Calculated properties

We ran Boltzmann transport in two models of scattering (r²SCAN's bands fitted to HSE06's, with spin-orbit coupling) on Zn13Sb10 (C2) (temperature: 600, bands: hse06, doping: 19) and found that its two-signed thermoelectric power at T = 600 K is 32 μV/K.
We ran Boltzmann transport in two models of scattering (r²SCAN's bands fitted to HSE06's, with spin-orbit coupling) on BiSb3Te6 (R-3m) (temperature: 600, bands: hse06, doping: 19) and found that its two-signed thermoelectric power at T = 600 K is 0.0 μV/K.